transition-state theory on r²SCAN+rVV10 gives the reaction O-La(C5H5)2* + H2O → O-La(C5H5)(OH)* + CpH (co-reactant's ligand exchange; following O-H* + LaCp3 → O-La(C5H5)2* + CpH; the grafted La is bonded to two O and two OH of the surface) on α-cristobalite SiO2(101) with 4.9 single silanols per nm² (1.63 nm² cell) (remark: this method missed its lab check on barriers; a lower path may exist) a log_10 r for barrier crossing from the gas phase (r in s⁻¹ per unoccupied site, p = 1 Torr, T = 100 °C) of 1.0, a log_10 r for barrier crossing from the gas phase (r in s⁻¹ per unoccupied site, p = 1 Torr, T = 200 °C) of 1.4, a log_10 r for barrier crossing from the gas phase (r in s⁻¹ per unoccupied site, p = 1 Torr, T = 300 °C) of 1.7, a log_10 r for barrier crossing from the gas phase (r in s⁻¹ per unoccupied site, p = 1 Torr, T = 400 °C) of 2.0, a log_10 k(100 °C) for barrier crossing by the adsorbed reactant (k in s⁻¹) of 1.5 and a log_10 k(200 °C) for barrier crossing by the adsorbed reactant (k in s⁻¹) of 4.1.